Simulation summary

According to r2SCAN, an H atom (neighbours Zn at 1.73 Å (which has 4 O), Zn at 1.76 Å (4 O), In at 2.35 Å (5 O); nearest O at 2.26 and 2.33 Å) with the most spin in its sphere at interstitial H (charge 0; as H on metal; nearest metals Zn at 1.7 Å, Zn at 1.8 Å, In at 2.4 Å, Zn at 2.5 Å and In at 3.2 Å) in amorphous InGaZnO4 (remark: a learned potential made the glass; this form is never the stable one in HSE06) has a Fermi contact term of the ¹H hyperfine interaction of 728 MHz, a ¹H A-tensor principal value (smallest by absolute value) of 726 MHz, a principal value of A(¹H) with the second-largest magnitude of 729 MHz and a ¹H HFCC (largest-magnitude principal component) of 729 MHz.